Compound & System & Method & Remark & Result \\
\hline
the aqueous cleavage of the Si-Cl bond of Si(OSiH3)3-Cl (a cluster model of SiO2 with leftover Cl) by HF2⁻ & 3 further explicit waters, etchant at 1 mol/L, associative path & r²SCAN-D4/SMD//B3LYP-D4 & this method missed its lab check; the change with temperature is unreliable & log10 k (Eyring, per bond, k in s⁻¹, 80 °C, 1 M etchant) 5.6 \\
aqueous cleavage of the B-O bond of [B(OH)F2-OSiH3]⁻ (a cluster model of borosilicate glass) by acid hydrolysis with H3O⁺ & 3 extra explicit H2O, [etchant] = 1 M, dissociative mechanism & r²SCAN-D4/SMD//B3LYP-D4 & this method missed its lab check; the change with temperature is unreliable; rough, as its top isn't a saddle & log10 k (Eyring, per bond, k in s⁻¹, 80 °C, 1 M etchant) 4.0; log10 k (Eyring, per bond, k in s⁻¹, 160 °C, 1 M etchant) 4.1 \\
reaction of H$_2$O$_2$ with In(OH)$_2$(H$_2$O)–OIn(OH)$_2$(H$_2$O) (model compound for In$_2$O$_3$) in water that cleaves the In–O linkage but not the reagent's O–O bond & microsolvated by 3 extra waters, 1 mol/L etchant, metal binds the entering ligand first & r²SCAN-D4/SMD//B3LYP-D4 & this method missed its lab check; the change with temperature is unreliable; the metal has fewer neighbors than in many solids, so may react far more easily than its film; the metal may hold too few waters; ωB97M-V's barriers on metals are below measured ones; forms with a further bridge, which can be much lower, were left out & log10 k (Eyring, per bond, k in s⁻¹, 80 °C, 1 M etchant) 6.9 \\
aqueous cleavage of the Si-Si bond of Si(SiH3)(NH2)(OH)-SiH3 (a cluster model of silicon with nitrogen) by OH⁻ & associative attack at 1 molar etchant, with 3 more water molecules included explicitly & ωB97M-V/C-PCM//B3LYP-D4 & this method missed its lab check; the change with temperature is unreliable & log10 k (Eyring, per bond, k in s⁻¹, 80 °C, 1 M etchant) 5.6 \\
Zr-O bond breaking by F⁻(aq) in ZrO$_2$ modeled as a Zr(OH)$_3$-OZr(OH)$_3$ cluster & microsolvated by 3 extra waters, 1 mol/L etchant, metal binds the entering ligand first & PBE0-D3(BJ)/SMD//B3LYP-D4 & this method missed its lab check; the change with temperature is unreliable; the metal has fewer neighbors than in many solids, so may react far more easily than its film; the metal may hold too few waters; ωB97M-V's barriers on metals are below measured ones; forms with a further bridge, which can be much lower, were left out & log10 k (Eyring, per bond, k in s⁻¹, 80 °C, 1 M etchant) 5.7 \\
HF-assisted hydrolysis of the Si–F bond in Si(OH)$_3$-F in aqueous solution & associative attack at 1 molar etchant, with 3 more water molecules included explicitly & DLPNO-CCSD(T)/CBS//B3LYP-D4 plus ωB97M-V/SMD solvation & this method missed its lab check; the change with temperature is unreliable & log10 k (Eyring, per bond, k in s⁻¹, 80 °C, 1 M etchant) -2.0 \\
aqueous cleavage of the Si-Si bond of Si(AsH2)(SiH3)(OH)-SiH3 (a cluster model of silicon with arsenic) by HF2⁻ & associative attack at 1 molar etchant, with 3 more water molecules included explicitly & ωB97M-V/C-PCM//B3LYP-D4 & this method missed its lab check; the change with temperature is unreliable & log10 k (Eyring, per bond, k in s⁻¹, 80 °C, 1 M etchant) 0.7 \\
W–O bond cleavage in WO$_2$(OH)-OWO$_2$OH (a cluster model of WO$_3$) by HCl in aqueous solution & explicit solvation by 3 extra waters, 1 molar etchant in preassociated form, bond from metal to entering group formed first & ωB97M-V/C-PCM//B3LYP-D4 & this method missed its lab check; the change with temperature is unreliable; rough, as its top isn't a saddle; the metal has fewer neighbors than in many solids, so may react far more easily than its film; the metal may hold too few waters; ωB97M-V's barriers on metals are below measured ones; forms with a further bridge, which can be much lower, were left out & log10 of the Eyring rate constant per bond (s⁻¹) at 80 °C and 1 M preassociated etchant 3.8 \\
aqueous-phase oxidation by the HO$_2$⁻ anion of the Si-Si bond in Si(OH)$_2$-Si on a silicon (100) surface modeled by an edge of a ten-atom silicon cage with H termination & with 3 extra water molecules treated explicitly, 1 mol L⁻¹ etchant, oxidation via a multistep mechanism & ωB97M-V/C-PCM//B3LYP-D4 & this method missed its lab check; the change with temperature is unreliable & log10 k (Eyring, per bond, k in s⁻¹, 80 °C, 1 M etchant) 7.6 \\
the aqueous cleavage of the Si-H bond of Si(OSiH3)3-H (a cluster model of silicon's native oxide) by OH⁻ & 3 further explicit waters, etchant at 1 mol/L, associative path & r²SCAN-D4/SMD//B3LYP-D4 & this method missed its lab check; the change with temperature is unreliable & log10 k (Eyring, per bond, k in s⁻¹, 80 °C, 1 M etchant) 5.3 \\
reaction of H$_2$O$_2$ with YCl$_2$(H$_2$O)–OY(OH)$_2$(H$_2$O) (model compound for Y$_2$O$_3$) in water that cleaves the Y–O linkage but not the reagent's O–O bond & microsolvated by 3 extra waters, 1 mol/L etchant, metal binds the entering ligand first & LC-ωPBE-D3(BJ)/SMD//B3LYP-D4 & this method missed its lab check; the change with temperature is unreliable; the metal has fewer neighbors than in many solids, so may react far more easily than its film; the metal may hold too few waters; ωB97M-V's barriers on metals are below measured ones; forms with a further bridge, which can be much lower, were left out & log10 k (Eyring, per bond, k in s⁻¹, 80 °C, 1 M etchant) 7.4 \\
the aqueous cleavage of the Ge-H bond of Ge(SiH3)2(OH)-H (a cluster model of SiGe) by HF2⁻ & 3 further explicit waters, etchant at 1 mol/L, direct path with no adduct & PBE0-D3(BJ)/SMD//B3LYP-D4 & this method missed its lab check; the change with temperature is unreliable; ωB97M-V's barriers for Ge and SiGe are far above those from measured etch rates & log10 k (Eyring, per bond, k in s⁻¹, 80 °C, 1 M etchant) -4.6 \\
breaking of the Si-N bond by HF$_2$⁻(aq) in SiN_x modeled as the cluster Si(NH$_2$)$_2$(OH)-NHSiH$_3$ & associative attack at 1 molar etchant, with 3 more water molecules included explicitly & LC-ωPBE-D3(BJ)/SMD//B3LYP-D4 & this method missed its lab check; the change with temperature is unreliable; probably overstates the barrier, as another protonated group would leave first; ωB97M-V's Si-N barriers are far below those from measured etch rates & log10 k (Eyring, per bond, k in s⁻¹, 80 °C, 1 M etchant) 0.9 \\
H$_2$PO$_4$⁻ attack on Zn(OH)(H$_2$O)$_2$–OZn(OH)(H$_2$O)$_2$ with Zn–O bond rupture in water (molecular model of indium, gallium, zinc or tin oxides such as IGZO or ITO) & microsolvated by 3 extra waters, 1 mol/L etchant, metal binds the entering ligand first & ωB97M-V/C-PCM//B3LYP-D4 & this method missed its lab check; the change with temperature is unreliable; the metal has fewer neighbors than in many solids, so may react far more easily than its film; the metal may hold too few waters; ωB97M-V's barriers on metals are below measured ones; forms with a further bridge, which can be much lower, were left out & log10 k (Eyring, per bond, k in s⁻¹, 80 °C, 1 M etchant) 7.2; log10 k (Eyring, per bond, k in s⁻¹, 160 °C, 1 M etchant) 8.4 \\
H$_3$O⁺-mediated hydrolysis of the Si–C bond of the SiC or SiCO model cluster SiF$_3$-CH$_2$SiH$_3$ in water & associative attack at 1 molar etchant, with 3 more water molecules included explicitly & ωB97M-V/C-PCM//B3LYP-D4 & this method missed its lab check; the change with temperature is unreliable; probably too high, as the hydronium must stay beside the bond & log10 k (Eyring, per bond, k in s⁻¹, 80 °C, 1 M etchant) -17.4; log10 k (Eyring, per bond, k in s⁻¹, 160 °C, 1 M etchant) -13.8 \\
the aqueous cleavage of the Si-Br bond of Si(SiH3)3-Br (a cluster model of silicon after a halogen's etch) by OH⁻ & 3 further explicit waters, etchant at 1 mol/L, direct path with no adduct & LC-ωPBE-D3(BJ)/SMD//B3LYP-D4 & this method missed its lab check; the change with temperature is unreliable; rough, as its top isn't a saddle & log10 k (Eyring, per bond, k in s⁻¹, 80 °C, 1 M etchant) 4.7 \\
the aqueous cleavage of the Si-N bond of Si(NH2)3-N(CH3)2 (a cluster model of SiCN) by H3PO4 & 3 further explicit waters, etchant at 1 mol/L, associative path & r²SCAN-D4/SMD//B3LYP-D4 & this method missed its lab check; the change with temperature is unreliable; probably overstates the barrier, as another protonated group would leave first; ωB97M-V's Si-N barriers are far below those from measured etch rates & log10 k (Eyring, per bond, k in s⁻¹, 80 °C, 1 M etchant) 5.8; log10 k (Eyring, per bond, k in s⁻¹, 160 °C, 1 M etchant) 7.2 \\
aqueous cleavage of the Si-O bond of Si(OSiH3)2(CH3)-OSiH3 (a cluster model of a low-k organosilicate) by HF with acetic acid & reactants plus 3 explicit H2O, preformed etchant complex conc. 1 M, associative mechanism & PBE0-D3(BJ)/SMD//B3LYP-D4 & this method missed its lab check; the change with temperature is unreliable & log10 of the Eyring rate constant per bond (s⁻¹) at 80 °C and 1 M preassociated etchant -0.2 \\
splitting of the Ge–Ge bond of the SiGe model cluster Ge(SiH$_3$)$_2$(OH)-GeH$_3$ with water as both reactant and solvent & +3 explicit H2O, pure H2O, associative & r²SCAN-D4/SMD//B3LYP-D4 & this method missed its lab check; the change with temperature is unreliable; ωB97M-V's barriers for Ge and SiGe are far above those from measured etch rates & log10 of the per-bond transition state theory rate in s⁻¹ at 80 °C in pure H2O -8.7; log10 of the per-bond transition state theory rate in s⁻¹ at 160 °C in pure H2O -6.3 \\
the aqueous cleavage of the Ge-O bond of Ge(OH)3-OGeH3 (a cluster model of GeO2) by OH⁻ & 3 further explicit waters, etchant at 1 mol/L, associative path & r²SCAN-D4/SMD//B3LYP-D4 & this method missed its lab check; the change with temperature is unreliable & log10 k (Eyring, per bond, k in s⁻¹, 80 °C, 1 M etchant) 8.1 \\
Si–Si bond rupture in aqueous medium with HF$_2$⁻ as the etching species (silicon represented by the cluster SiH$_2$(OH)–SiH$_3$) & associative attack at 1 molar etchant, with 3 more water molecules included explicitly & DLPNO-CCSD(T)/CBS//B3LYP-D4 plus ωB97M-V/SMD solvation & this method missed its lab check; the change with temperature is unreliable & log10 k (Eyring, per bond, k in s⁻¹, 80 °C, 1 M etchant) 1.0 \\
HF$_2$⁻ attack on the germanium model cluster GeH(GeH$_3$)$_2$-H in water with cleavage of the Ge–H bond & 6 extra explicit H2O, [etchant] = 1 M, direct route, no adduct & ωB97M-V/C-PCM//B3LYP-D4 & this method missed its lab check; the change with temperature is unreliable; ωB97M-V's barriers for Ge and SiGe are far above those from measured etch rates & log10 k (Eyring, per bond, k in s⁻¹, 80 °C, 1 M etchant) -9.7 \\
Si–O bond cleavage in SiH$_3$-OH by HF with H$_3$O⁺ in aqueous solution & reactants plus 3 explicit H2O, preformed etchant complex conc. 1 M, associative mechanism & DLPNO-CCSD(T)/CBS//B3LYP-D4 plus ωB97M-V/SMD solvation & this method missed its lab check; the change with temperature is unreliable & log10 of the Eyring rate constant per bond (s⁻¹) at 80 °C and 1 M preassociated etchant 3.9 \\
the aqueous cleavage of the Si-O bond of Si(OH)3-OSiH3 (a cluster model of SiO2) by F⁻ & 4 further explicit waters, etchant at 1 mol/L, associative path & ωB97M-V/C-PCM//B3LYP-D4 & this method missed its lab check; the change with temperature is unreliable & log10 k (Eyring, per bond, k in s⁻¹, 80 °C, 1 M etchant) 3.4 \\